DFT results

Within HSE06 on r²SCAN+rVV10 geometries, a free-standing (100) slab of antipolar orthorhombic (Pbca) HfO2 with 4 cation layers (Miller indices referred to a 10.0 × 5.2 × 5.0 Å cell, clean surface) (remark: not checked against measurements; it may have no barrier to the lower form; only metastable) is found to have a surface energy (mean of both faces) of 1.95 J/m2, an energy relative to the bulk monoclinic (P21/c) phase of 856.4 meV per cation and a magnitude of the difference between its faces' vacuum levels of 0.00 eV. a free-standing (111) slab of monoclinic (P21/c) ZrO2 with 5 cation layers (with 5 adsorbed H2O per face in a 49 Å² surface unit cell) was studied in r²SCAN on r²SCAN+rVV10 geometries (remark: the same calculation in r2SCAN+rVV10 missed its lab check), where its surface energy (mean of both faces, relative to the crystal and free H2O at 0 K) equals -0.44 J/m2 and its energy change from the bare film (per H2O taken up, negative if favorable) equals -1.097 eV.